DFT results

(100) Ru3CoAl4 surface (I4/mmm), 4.2 Å thick; r2SCAN; total magnetic moment per atom 0.35 μ_B/atom
Sn3S4Se2 (C2/m); r2SCAN+D3(BJ) (remark: doubtful); electron band mass 0.41 m₀
Fe2Co2Ni3Au5 (Cm); EAM (force field); volume per atom 13.6 Å³/atom
(10-10) ZrTiSn surface (P-62m), 19.3 Å thick; MS1 (remark: doubtful: it includes the strain energy of another functional's geometry); surface energy 2.01 J/m2